## SiO2 on the polar faces of 4H-SiC (model 4), model's 78 C atoms bonded to four Si in the 4H-SiC in a stack
PBEsol on HSE06 geometries results
remark: atoms' shifts narrowly missed their lab check; one small model of the interface
mean initial-state C 1s binding-energy shift (relative to the mean line inside the 4H-SiC): 0.00 eV
lowest initial-state C 1s binding-energy shift (relative to the mean line inside the 4H-SiC): -0.67 eV
highest initial-state C 1s binding-energy shift (relative to the mean line inside the 4H-SiC): 0.57 eV

## dissociation of adsorbed H2O into adsorbed OH and H on Rh(211)
RPBE//rev-vdW-DF2 results
remark: not checked against measurements
energy change of the surface reaction, each species adsorbed on its own: -0.40 eV

## β-Si3N4(0001) (NH2: 6.0 nm⁻², NH: 6.0 nm⁻²), etch step (*N)2SiF2 + HF(g) + iPrOH(g) → (*N)SiF3 + *NH + CH3(CH(CH3)(OH))(g) (HF breaking the Si-N back bond, with iPrOH as the proton's relay; once the site has reacted with 1 HF; the site also has a dative bond to *NH2), 1.50 nm² cell
r2SCAN+rVV10 results
remark: a lower adsorbed state, with the proton already passed, may exist
zero-point vibrational energy (ZPVE) correction to the barrier height from the adsorbed state: 0.03 eV
ZPE contribution to E_coads of both molecules before reaction: 0.09 eV

## the gas-phase ion-pair formation e⁻ + SiMe3(NHMe) → SiMe3⁻ + NHMe⁺ (rearranged) + e⁻
B2GP-PLYP-D3(BJ)//ωB97X-D3(BJ) results
remark: not checked against measurements
0 K thermochemical threshold energy: 9.49 eV

## amorphous InGaZnO4 (cooled at 270 K/ps), O atom (neighbours Ga at 1.87 Å (which has 4 O), Ga at 1.89 Å (4 O), Ga at 2.04 Å (4 O); 2.21 Å from the defect) at an O vacancy holding two H (charge 0; as two H on metals; the missing O was bonded to 2 In and 2 Ga; nearest metals Ga at 1.8 Å, In at 2.1 Å, Ga at 2.4 Å, In at 2.5 Å and In at 3.6 Å)
LAK ΔSCF on r2SCAN geometries results
remark: not checked against measurements; a learned potential made the glass
XPS chemical shift ΔEb of the O 1s level relative to its mean in the defect-free film: 0.64 eV

## wz-Al0.83Sc0.17N with a cation-site La concentration of 2.08%, stress-free, one quasi-random Al39Sc8LaN48 cell
r²SCAN results
remark: the same calculation in HSE06 missed its lab check
calculated bandgap (counting any defect levels): 3.78 eV

## an O vacancy with added 2 H near the interface of amorphous Al2O3 on amorphous In3GaZn2O8, 5.2 Å into the amorphous Al2O3 from interface 1
HISS results
remark: one site in one model; the passivant doesn't stay bonded at the defect; the same calculation in HSE06 missed its lab check
thermodynamic transition level ε(+4/+2) relative to the valence band maximum of amorphous In3GaZn2O8: 2.26 eV

## C54-titanium disilicide, carbon hopping between interstitial positions, path: the lowest for long-range travel along one line
r²SCAN results
remark: not checked against measurements
migration energy barrier: 1.01 eV

## clean (110) surface of tungsten, TaCl5 adsorbed on a full inhibitor layer of (dimethylamino)trimethylsilane (bound by SiMe3(NMe2) → SiC5H14N* + ½ H2; 2.0 per nm²), less one molecule per cell,, 1.48 nm² cell, gas at 10 Pa
transition-state theory on optB88-vdW//r2SCAN+rVV10 results
remark: not checked against measurements; with estimated vibrations
log10 θ_mol,eq (fractional, non-reactive) at 400 °C: 0.0

## ZB gallium arsenide, N_i center, charge 0, spin 1/2, about C2v symmetry, nucleus: Ga with 4 As at 2.41 to 2.44 Å, 2.41 Å from the atom with the most spin, mean of 2 alike
r2SCAN on HSE06 geometries results
N↑ − N↓ in the atom's Voronoi cell: 0.000 electrons

## amorphous SiO2 with 4.1 OH/nm², reaction O-H* + SiH2I2 → O-SiHI2* + H2, 1.45 nm² cell
ωB97M-V//r2SCAN+rVV10 results
remark: r2SCAN+rVV10 missed its lab check on barriers; one patch of a glass that a learned potential made; the slab has a lower form
barrier height measured from the adsorbed state: 1.58 eV
transition-state energy relative to the separated reactants: 0.84 eV

## dissociation of adsorbed WO(OH)Cl2 into WO2Cl2* and H* on Si-terminated t-WSi2(112) (tetragonal)
harmonic transition-state theory on optB88-vdW//rev-vdW-DF2 results
remark: the same calculation in rev-vdW-DF2 missed its lab check on barriers
log10(k_rev/s⁻¹) at 300 °C, per site at unit coverages: -2.0

## near-interface N vacancy with incorporated S in the Si3N4/Si(001) stack, 0.1 Å into the Si from interface 1
r²SCAN results
remark: one site in one model; one charge is only metastable; the same calculation in HSE06 missed its lab check
+1/0 trap level above the silicon valence band edge: 0.90 eV
0/-1 trap level above the silicon valence band edge: 1.09 eV

## clean In0.5Ga0.5As(110) surface, etch step *AsH2 + *AsH → *As + AsH3(g) (AsH3 forming from AsH2 and a neighbouring AsH; once the site has reacted with 3 HF), 1.46 nm² cell
r2SCAN+rVV10 results
remark: not checked against measurements; the alloy is an ordered stand-in; the initial surface may have a lower form
reaction energy including product desorption: 1.53 eV
ΔE_rxn before desorption of the products: 0.69 eV

## clean (0001) surface of ruthenium, tetrakis(tert-butoxo)hafnium adsorbed on a full inhibitor layer of 3-hexyne (bound by hexyne → C6H9* + ½ H2; 3.2 per nm²), less one molecule per cell,, 1.57 nm² cell
r2SCAN+rVV10 results
closest approach of the molecule's Hf to any inhibitor H atom: 3.07 Å
vertical distance of the precursor's Hf above the undisturbed layer's highest heavy atom: 3.7 Å
sum of the Bader net atomic charges over the adsorbed molecule: 0.01 e

## an isolated pair of neutral Cr and Ga atoms, lowest electronic state found, head-on collision, by centre-of-mass energy
scalar-relativistic ωB97M-V results
remark: not checked against measurements
distance of closest approach r0 at E = 1 eV: 1.964 Å
distance of closest approach r0 at E = 3 eV: 1.789 Å
distance of closest approach r0 at E = 10 eV: 1.524 Å
distance of closest approach r0 at E = 30 eV: 1.265 Å
distance of closest approach r0 at E = 100 eV: 0.991 Å
distance of closest approach r0 at E = 300 eV: 0.750 Å